r2SCAN run on TiMoS₃ (P2₁/m), (001) in-plane biaxial strain of -2.25%, no out-of-plane cell relaxation finished: DOS near E_F (about ±0.2 eV) = 0.326 states/eV per atom, E_strain = 13.52 meV/atom, mean in-plane stress (negative in compression) = -5.660 GPa
MACE-MPA-0 (machine-learned potential) run on BaSc₂ZrO₆ (P2₁/c) finished: mean atomic volume = 15.8 Å³/atom